Calculated properties

We ran rigid-ion Morse (force field) on cubic ordered Ba0.5Ca0.5Zr0.5Ti0.5O3 (space group F-43m) (remark: doubtful: the cell and its end members may not have kept one structure) and found that its ΔE_mix vs. Fm-3m Ba2ZrTiO6 and Fm-3m Ca2ZrTiO6 is 11.66 meV atom⁻¹.